Calculated properties

formula, space group, system, measured, theory, result
Ba4Al6O12Se, I-43m, -, -, PBEsol, lowest zone-center optical phonon frequency (negative if imaginary) 78.07 1/cm; average electronic part of the relative permittivity 3.106; polarization-averaged long-wavelength refractive index 1.762; signed birefringence (nε − nω) 0.000
orthorhombic Fe2Co3PtNi2, "Cmmm, No. 65", -, -, PBEsol, lowest zone-center optical phonon frequency (negative if imaginary) 125.9 1/cm
CsKS, Pnma, -, -, PBEsol, lowest zone-center optical phonon frequency (negative if imaginary) 41.84 1/cm
CClF3, Cmc21, at 4 GPa, -, MACE-MPA-0+D3(BJ) (machine-learned potential), lowest zone-center optical phonon frequency (negative if imaginary) 73.24 1/cm
alpha-Y2Si2O7, "P-1, No. 2", -, "Y2Si2O7 (phase not stated): refractive index = 1.731 (at 589 nm, least principal value)", PBEsol, lowest zone-center optical phonon frequency (negative if imaginary) 51.22 1/cm; average electronic part of the relative permittivity 3.557; polarization-averaged long-wavelength refractive index 1.886
triclinic Cu2InAlS2Se2, "P1, No. 1", -, -, PET-OMAD-S+D3(BJ) (machine-learned potential), lowest zone-center optical phonon frequency (negative if imaginary) 57.71 1/cm
monoclinic Nb5Ag3, "C2/m, No. 12", -, -, PET-OMat-S (machine-learned potential), lowest zone-center optical phonon frequency (negative if imaginary) 33.39 1/cm
tetragonal CaAg6Ge2, "P4/mmm, No. 123", -, -, MACE-MPA-0 (machine-learned potential), lowest zone-center optical phonon frequency (negative if imaginary) 57.26 1/cm